First-principles data

Compound	Space group	Theory	Remark	Result
Mg4NiRhPd2Sb4	I222	DFT (PBEsol)	-	volume 19.4 Å^3/atom
Sn$_{3}$S$_{4}$Te$_{2}$	P3m1, trigonal	MACE-MPA-0 (machine-learned potential)	doubtful: it includes the strain energy of another functional's geometry	E$_{f}$ -0.25 eV atom⁻¹